First-principles data

GaAlSc3N5 (Imm2) was studied in r2SCAN (remark: doubtful: the cell and its end members may not have kept one structure), where its energy of mixing from Sc3Al2N5 and Sc3Ga2N5 in the Immm structure equals 3.860 meV/atom.